Computed values

Task: estimate the scalar-relativistic LDA result for a single gas-phase pair of neutral H and Nb atoms (lowest electronic state found, head-on collision, vs. center-of-mass energy) (remark: not checked against measurements).
Answer: r_min(E = 1 eV) 1.183 Å, r_min(E = 3 eV) 1.104 Å, r_min(E = 10 eV) 0.940 Å, r_min(E = 30 eV) 0.740 Å, r_min(E = 100 eV) 0.518 Å and r_min(E = 300 eV) 0.3339 Å

Task: estimate the LAK on r2SCAN geometries result for a Zn atom (bonded to 4 O; 3.87 Å from the defect) at an O vacancy (charge 0; the missing O was bonded to 3 In and 1 Zn; nearest metals In at 1.7 Å, In at 1.9 Å, Zn at 2.2 Å, In at 2.7 Å and In at 3.5 Å) in amorphous In-Ga-Zn-O (In:Ga:Zn = 5:1:3) (remark: such values missed their lab check; a learned potential made the glass).
Answer: ⁶⁷Zn quadrupole coupling C_Q (eQV_zz/h) 18.2 MHz

Task: estimate the B3LYP-D4/C-PCM result for the intermediate in the aqueous cleavage of the Ge-Ge bond of Ge(GeH3)(SiH3)(OH)-GeH3 (a cluster model of SiGe) by F⁻ (3 further explicit waters, etchant at 1 mol/L, direct path with no adduct; at this point: with the bond broken and a new group on the center).
Answer: Ge–Ge distance to the leaving group 3.853 Å, Ge–F bond distance (new bond) 1.836 Å and ∠(new ligand–central atom–leaving group) 159 deg

Task: estimate the CCSD(T)//ωB97X-D3(BJ) result for the gas-phase dissociative ionization e⁻ + SiF2(OH)2 → SiF(OH)2 + F⁺ + 2 e⁻ (remark: not checked against measurements).
Answer: thermodynamic threshold (T = 0 K) 24.43 eV

Q: What does rev-vdW-DF2 give for substitutional P on one Si site 1.9 Å below the Si-terminated TaSi₂(101̄2) surface?
A: The z(P) − z(top atoms of clean surface) is -1.82 Å, the off-center displacement of P is 0.10 Å, the P–Si NN distance is 2.48 Å, the P–Ta NN distance is 2.51 Å, the QTAIM charge of P is -1.03 e and the maximum host-atom displacement is 0.08 Å.

Task: estimate the HSE06//r2SCAN+rVV10 result for the reaction HCl(g) → HCl(surface, split or whole) on HCl-treated ZnO(101̄0) (wurtzite, bare before treatment, 3.0 molecules adsorbed per nm²) (periodic surface cell, 1.34 nm² in area) (remark: not checked against measurements).
Answer: integral reaction energy at this coverage, averaged from zero coverage -2.10 eV and ΔE_r averaged over the coverage interval starting at 1.5 nm⁻² and ending at this coverage -2.03 eV

Task: estimate the r2SCAN+rVV10 result for a short-circuited Mo(110)/wurtzite AlN(0001)/Mo(110) capacitor (12 cation planes thick, bcc Mo strained to fit the film, abrupt single-domain model, planes counted from the interface that the polarization points away from) (remark: not checked against measurements).
Answer: mean Bader charge per cation in cation plane 1 2.38 e, mean Bader charge per cation in cation plane 2 2.40 e, mean Bader charge per cation in cation plane 3 2.40 e, mean Bader charge per cation in cation plane 4 2.40 e, mean Bader charge per cation in cation plane 5 2.40 e and mean Bader charge per cation in cation plane 6 2.40 e

Task: estimate the rev-vdW-DF2 result for Ru_5/ML-WS₂ (ML = monolayer) (most stable structure located, not reacted with the substrate) (remark: the same calculation in r2SCAN+rVV10 missed its lab check).
Answer: −E_form per atom of the adsorbed cluster, relative to isolated adatoms (positive = stable) 1.49 eV, dissociation energy for loss of one atom as an isolated adatom 1.97 eV, excess energy per atom relative to the bulk metal 2.80 eV and average binding energy per atom of the supported cluster, free-atom reference (positive = bound) 4.36 eV

Q: What does RPBE//rev-vdW-DF2 give for the reaction SiH2OH* → SiHOH* + H* on Si-terminated Mo5Si3(110) (remark: not checked against measurements)?
A: The Δ_rE for separately adsorbed species is 0.00 eV.

Task: estimate the r2SCAN+rVV10//rev-vdW-DF2 result for SiCl₂F(ads) → SiClF(ads) + Cl(ads) on Si-terminated PtSi(011) (axes b < a < c) (remark: not checked against measurements).
Answer: Δ_rE for separately adsorbed species -0.31 eV

Q: What does HSE06 give for interstitial C in cubic BAs (F-43m) (charge +1, 1 unpaired electron) (remark: from a small supercell, whose images affect the defect strongly)?
A: The shortest C–B interatomic distance is 1.43 Å, the k_stretch(C–B) for the nearest B is 34.3 eV/Å², the radial distance R of the 2 nearest As atoms from C is 1.88 Å and the C–As bond-stretching force constant (2 nearest As neighbours) is 14.8 eV/Å².

Q: What does r2SCAN on r2SCAN+rVV10 geometries give for a C atom (in C2H6N; bonded to 3 H and N; one of 2 alike) of reacted SiMe3(NMe2) (split into C3H9Si (on N) and C2H6N (on Ta)) on distorted, bare (100) slab of cubic TaN (adsorbed at an areal density of 0.65/nm²) (remark: the thin slab distorts; the surface is metastable, as it has a lower form; other products may be lower)?
A: The ground-state QTAIM charge of C is 0.38 e, the C Bader charge (core-hole state, incl. hole charge) is -0.79 e, the Bader electron gain ΔN of the adsorbate in response to core ionization (overestimates the transferred charge) is 0.42 and the max–min spread in initial-state C 1s chemical shifts among like atoms is 0.16 eV.

Q: What does optB88-vdW//r2SCAN+rVV10 give for the reaction [C6H5S]* + Mo(CO)6 → [C6H5S]Mo(CO)5* + CO at a full inhibitor layer of benzenethiol (bound by PhSH + NH2* → C6H5S* + NH3; 3.4 per nm²) on NH₂/NH-terminated amorphous Si₃N₄ (4.3 NH₂/nm², 4.3 NH/nm²) (1.16 nm² of surface per supercell) (remark: not checked against measurements; its edge-sharing tetrahedra may be unusually reactive; one patch of a glass that a learned potential made; the slab has a lower form)?
A: The energy of the adsorbed products relative to the separated reactants is 1.45 eV.

Q: What does ωB97M-V//ωB97X-D3(BJ) give for the gas-phase reaction Hf(CH3O)(MeCp)2(CH3) + SiH3NHSiH3 → Hf(N(SiH3)2)(MeCp)2(CH3) + CH3OH (second reactant: a molecular model of an imide bridge; surface modeled: silicon nitride) (remark: not checked against measurements)?
A: The enthalpic barrier at 298 K from infinitely separated reactants along the singlet reaction path is 50.8 kJ mol⁻¹.

Q: What does RPBE on r2SCAN geometries give for interstitial N at the intrinsic stacking fault on (111) in Cu (Fm-3m) (remark: not checked against measurements)?
A: The segregation energy for the most stable site in the planar fault, with negative values meaning binding is -0.189 eV.

Q: What does RPBE ΔSCF on r2SCAN+rVV10 geometries give for a Si atom (bonded to H and 3 C) of intact adsorbed SiHMe3 on clean TiN(100) surface (adsorbed at an areal density of 0.86/nm²) (remark: its lab check passed, but had no case like this; the hole is probably overscreened in this small cell)?
A: The Si 2p3/2 binding energy (referenced to the Fermi level, calibrated to one measured line) is 101.98 eV.

Task: estimate the r2SCAN+rVV10//rev-vdW-DF2 result for CO adsorbed on Ir(211) (remark: the same calculation in rev-vdW-DF2 missed its lab check).
Answer: adsorption energy, with more negative values meaning stronger binding -2.71 eV and E_f [CH₄(g)/H₂O(g)/H₂(g) reference] 0.36 eV

Task: estimate the rev-vdW-DF2 result for CH₃CH(CH₃)O(ads) → CH₃C(CH₃)O(ads) + H(ads) on the Mo(110) surface (remark: this method missed its lab check).
Answer: energy barrier for the surface reaction from the adsorbed initial state 0.81 eV

Task: estimate the B2GP-PLYP-D3(BJ)//ωB97X-D3(BJ) result for the gas-phase dissociative ionization e⁻ + SnMe(OH)3 → SnMe(OH)2⁺ + OH + 2 e⁻ (remark: not checked against measurements).
Answer: thermodynamic threshold (T = 0 K) 11.09 eV

Task: estimate the HSE06+D3(BJ)//r2SCAN+rVV10 result for Cu2 cluster adsorbed on the clean (1̄11) surface of monoclinic HfO₂ (most stable structure located, not reacted with the substrate) (remark: the same calculation in r2SCAN+rVV10 missed its lab check).
Answer: −E_form per atom of the adsorbed cluster, relative to isolated adatoms (positive = stable) 0.79 eV, dissociation energy for loss of one atom as an isolated adatom 1.58 eV and average binding energy per atom of the supported cluster, free-atom reference (positive = bound) 2.08 eV

Q: What does transition-state theory on HSE06-D3(BJ)//r2SCAN+rVV10 give for bis(ethylbenzene)molybdenum adsorbed on a full inhibitor layer of (dimethylamino)trimethylsilane (bound by SiMe3(NMe2) + H* → SiC3H9* + C2H7N; 2.7 per nm²), less one molecule per cell, on amorphous Al₂O₃ surface bearing 7.2 OH groups per nm² (1.11 nm² of surface per supercell) (remark: not checked against measurements; crowded by its periodic images; one patch of a glass that a learned potential made; the slab has a lower form; with estimated vibrations)?
A: The Arrhenius activation energy of molecular desorption at 250 °C is 0.94 eV, the log10 of the molecular desorption rate constant in s⁻¹ at 150 °C is 7.2, the log10 of the molecular desorption rate constant in s⁻¹ at 250 °C is 9.4 and the log10 of the molecular desorption rate constant in s⁻¹ at 350 °C is 10.8.

Task: estimate the ωB97M-V//ωB97X-D3(BJ) result for the CO⁺ + Ni(CO)₂(OH₂) + 2e⁻ fragmentation channel of gas-phase Ni(CO)₃(OH₂) under electron impact (remark: not checked against measurements).
Answer: thermodynamic threshold (T = 0 K) 15.18 eV

Q: What does rev-vdW-DF2 give for solid W(C9H14Si)(CO)3 (C9H14Si has SMILES C[Si](C)(C)c1ccccc1) (hypothetical molecular crystal, P1̄, primitive cell containing 2 f.u., structure prototype: the Mo analog)?
A: The mean distance between bonded tungsten and carbon atoms is 2.243 Å, the closest intermolecular O···H contact is 2.43 Å, the closest intermolecular C···H contact is 2.78 Å, the smallest intermolecular H–H separation is 2.22 Å and the closest intermolecular W···O contact is 4.30 Å.

Task: estimate the r²SCAN result for magnesium on the barium site in tetragonal BTO (remark: the perfect host is probably unstable at 0 K).
Answer: shortest Mg–O bond length, q = +2 2.06 Å and Mg displacement from the ideal lattice site, charge state +2 0.88 Å